DFT results

Formula	Symmetry	Functional	Result
orthorhombic TmNiGe2	Cmcm	r²SCAN	mean atomic volume 17.1 Å³ per atom
NaYHgS3	Cmcm	HSE06+D3	theoretical band-gap energy 2.48 eV